{"compound": "calcium zinc germanide CaZn4Ge3", "space_group": "P4/mmm, #123", "system": "neutral interstitial O (O(i)), relative to the pure elements, supercell of 32 atoms", "method": "DFT-HSE06", "remark": "doubtful: it includes the strain energy of another functional's geometry", "ΔE_f [eV]": 0.02}
{"compound": "picotpaulite (Fe2TlS3)", "system": "neutral S vacancy defect (Vac(S)) (4-fold site), simulation box of 24 atoms", "method": "WC", "remark": "doubtful: the cells may be in different spin or electronic states, so their differences needn't come from the stated change", "net spin magnetic moment per cell [μB]": 18.09}
{"compound": "sodium lutetium selenide NaLuSe2", "space_group": "R-3m, #166", "method": "DFT-HSE06", "theoretical E_gap [eV]": 2.82}
{"compound": "thallium tantalum fluoride TlTaF6", "space_group": "Fm-3m, #225", "system": "(001) surface plane, film 9.4 angstroms in thickness", "method": "HISS", "ionization potential [eV]": 9.72}